trigonal magnesium hexafluorotitanate (P-31c), ε_[0001] = +3%, uniaxial
functional: TASK
calculated band gap: 5.97 eV